Simulation summary

Task: estimate the r²SCAN+rVV10 result for a t-Hf0.5Zr0.5O2 (100) slab in vacuum (P42/nmc, 8 cation layers) (indexing cell: 3.6 × 3.6 × 5.2 Å, cation order: alternating Hf/Zr planes, biaxial strain: -3%, adsorbates: none) (remark: not checked against measurements; the film left that phase as it relaxed, and what it became depends on the search).
Answer: average bond distance in metal layer 1 counting inward from the surface (mean of top and bottom) 2.087 Å, average bond distance in metal layer 2 counting inward from the surface (mean of top and bottom) 2.125 Å, average bond distance in metal layer 3 counting inward from the surface (mean of top and bottom) 2.131 Å and average bond distance in metal layer 4 counting inward from the surface (mean of top and bottom) 2.127 Å

Q: What does rev-vdW-DF2 give for an ordered monolayer of the phosphonic acid C11H23O3P (R-PO(OH)2 → RPO3H* + H*, R = undec-10-enyl, H* on a surface anion) on bare wurtzite ZnO(10-10) (2.39 molecules per nm², 2 per cell) (remark: this kind of calculation missed its lab check; protons moved, so the layer isn't quite the equation's product)?
A: The monolayer thickness (top atom of the uncoated surface to top atom of the molecules, excluding H) is 9.0 Å.